## Sc₃P in Pnma, (001)-oriented surface
DFT (r2SCAN) results
surface energy: 1.47 J/m²

## monolayer WSe2 on Nb2CS2
r²SCAN+rVV10 results
unrelaxed work of separation: 0.380 J/m²
spacing: 3.15 Å
work function of the contact: 5.79 eV
change of vacuum level on adding the sheet: -0.457 eV

## InBr (010) (Cmcm) with a PbBrF (001) (P4/nmm) overlayer
r²SCAN+rVV10 with HSE06 band edges results
valence offset (film less substrate): -3.30 eV
conduction offset (film less substrate): -1.35 eV

## GaP (110) covered by Er
DFT (r2SCAN) results
interface energy: -2.22 J/m²

## W (110) (Im-3m)/TaGe₂ (10-10) (P6₂22) stack
r²SCAN+rVV10 results
work of separation: 4.21 J/m²
shortest distance across: 2.55 Å
contact potential: 0.822 eV

## Fm-3m BaS(100) on I4/mcm RbN3(001)
r²SCAN+rVV10 results
work of separation: 0.410 J/m²
shortest distance across: 2.91 Å
interface dipole: 0.0991 eV

## CaSO₄ (001) (Cmcm) with a SnO₂ (110) (P4₂/mnm) overlayer, coincidence cell 2
r²SCAN+rVV10 with HSE06 band edges results
valence offset (film less substrate): 0.0576 eV
conduction offset (film less substrate): -5.31 eV

## KF (100) (Fm-3m)/SnS₂ (0001) (P-3m1) stack
r²SCAN+rVV10 results
work of separation: 0.195 J/m²
shortest distance across: 3.27 Å
interface dipole: -0.140 eV

## ZnSiN₂ (010) (Pna2₁)/TeO₃ (01-12) (R-3c) stack
r²SCAN+rVV10 results
work of separation: 3.16 J/m²
shortest distance across: 1.66 Å
interface dipole: -2.94 eV

## Y₃Ga₈ in Immm, partner: Al(001)
r²SCAN+rVV10 results
work of adhesion to Al(001) by r2SCAN+rVV10: 1.43 J/m²
wetting ratio with Al(001) by r2SCAN+rVV10: 0.58
energy of the interface with Al(001) by r2SCAN+rVV10: 1.02 J/m²

## LaNi₂ (110) (Fd-3m)/Sr₂SnS₄ (100) (Ama2) stack
r²SCAN+rVV10 results
remark: this method failed a lab check: work of separation
work of separation: 2.14 J/m²

## CsF (100) (Fm-3m)/CsS (011) (Immm) stack
r²SCAN+rVV10 results
work of separation: 0.231 J/m²
shortest distance across: 3.04 Å
interface dipole: 0.0836 eV

## Au (100) (Fm-3m)/LaOCl (001) (P4/nmm) stack
r²SCAN+rVV10 results
remark: this method failed a lab check: work of separation
work of separation: 0.445 J/m²

## AlGaN₂ (010) (Pmc2₁) [wurtzite (10-10)]/SnO₂ (110) (P4₂/mnm) stack
r²SCAN+rVV10 results
work of separation: 1.41 J/m²
shortest distance across: 1.83 Å
interface dipole: -1.06 eV

## Zn0.375Cd0.625Se/Zn0.5Mg0.5Se0.875Te0.125 on InP(001)
HSE06 with spin–orbit coupling results
electron barrier from the first layer into the second: 0.793 eV
hole barrier from the first layer into the second: 0.138 eV
calculated first layer's gap: 1.62 eV
calculated second layer's gap: 2.55 eV

## ZrTe₂ (0001) (P-3m1)/SnF₄ (001) (I4/mmm) stack
r²SCAN+rVV10 results
shortest distance across: 3.00 Å
interface dipole: -1.99 eV

## LiPd (10-11) (P-6m2) contact to ZnS (110) (F-43m)
r²SCAN+rVV10 with HSE06 band edges results
remark: this method failed a lab check: a barrier's change between two metals on one substrate
electron barrier: 1.49 eV
hole barrier: 1.91 eV

## WB₂ (10-12) (P6₃/mmc)/PbS (100) (Fm-3m) stack
r²SCAN+rVV10 results
remark: this method failed a lab check: work of separation
work of separation: 1.53 J/m²

## GaAs (110) covered by Mo
DFT (r2SCAN) results
interface energy: 1.29 J/m²

## Co₂MnGe (110) (Fm-3m)/Bi₂S₃ (100) (Pnma) stack
r²SCAN+rVV10 results
remark: this method failed a lab check: work of separation
work of separation: 1.82 J/m²

## gamma-TiAl in P4/mmm
DFT (r2SCAN) results
remark: the magnetic order is undecided
magnetic moment: 0.00 μB per atom

## InₓGa₁₋ₓAs (x = 0.5625)/In₀.₆₈₇₅Al₀.₁₈₇₅Ga₀.₁₂₅As heterojunction, (001) orientation, at the in-plane lattice constant of In₀.₆₂₅Al₀.₃₇₅As
HSE06 with spin–orbit coupling results
electron barrier from the first layer into the second: 0.135 eV
hole barrier from the first layer into the second: 0.106 eV
calculated first layer's gap: 0.540 eV
calculated second layer's gap: 0.781 eV

## NaMnAs in P4/nmm
DFT (r2SCAN) results
calculated least direct gap: 1.33 eV

## PbCl₂ (001) (Pnma)/Te₂SO₇ (110) (Pmn2₁) stack, coincidence cell 4
r²SCAN+rVV10 results
work of separation: 0.273 J/m²
shortest distance across: 2.51 Å
interface dipole: -0.255 eV

## BeSe (110) (F-43m) with a CsCuO (110) (Cmcm) overlayer
r²SCAN+rVV10 with HSE06 band edges results
valence offset (film less substrate): 2.55 eV
conduction offset (film less substrate): 1.40 eV

## Fm-3m Al(110) on Pm-3m KTaO3(110), fit 2
r²SCAN+rVV10 with HSE06 band edges results
remark: this method failed a lab check: a barrier's change between two metals on one substrate
electron barrier: -0.177 eV
hole barrier: 3.61 eV

## WTeS on MoSTe
HSE06 with r²SCAN's spin-orbit shift results
calculated lower sheet's gap: 1.49 eV
calculated upper sheet's gap: 1.65 eV

## SrN₂O₆ (110) (Pa-3) with a BP (110) (F-43m) overlayer
r²SCAN+rVV10 with HSE06 band edges results
valence offset (film less substrate): 4.23 eV
conduction offset (film less substrate): 0.403 eV

## PrBr₃ (10-10) (P6₃/m) with a LaBr₃ (10-10) (P6₃/m) overlayer
r²SCAN+rVV10 with HSE06 band edges results
remark: 4f levels left out
valence offset (film less substrate): -0.0437 eV
conduction offset (film less substrate): 0.0500 eV

## Co (0001) (P6₃/mmc)/TmAu (111) (Pm-3m) stack
r²SCAN+rVV10 results
work of separation: 2.85 J/m²
shortest distance across: 2.62 Å
contact potential: 1.36 eV

## orthorhombic perovskite-structured LaScO₃ (100) with a Ta (110) overlayer
r²SCAN+rVV10 results
remark: this method failed a lab check: a work of adhesion's change between two substrates
work of separation: 2.13 J/m²
work of adhesion (at most twice the metal's surface energy): 2.13 J/m²
contact angle: 105 degrees

## Pnma Sr2Ge(100) on Pnma SrCaSn(100)
r²SCAN+rVV10 with HSE06 band edges results
valence offset (film less substrate): -0.214 eV
conduction offset (film less substrate): -0.0502 eV